Calculated properties

Within r2SCAN+U, tavorite LiFe(SO4)F in P-1 is found to have a volume expansion on Li insertion, relative to the empty host of 7.3 %, a mean deinsertion voltage from the starting composition to the Li-free host of 3.50 V, a mean binding energy of lithium in the compound of 3.50 eV/atom and an average voltage for complete lithium deintercalation of 3.50 V.

Within r2SCAN meta-GGA, Mn2O3 in C2/c is found to have a ρ of 5.14 g/cm3, a formation energy with respect to competing phases of 28 meV/atom and an E_coh of 5.04 eV/atom. When Mn2O3 (phase not stated) is measured, the cohesive energy is 4.71 eV per atom (heats of formation). When Mn2O3 (α, Ia-3) is measured, the density is 4.89 g/cm³ (298 K).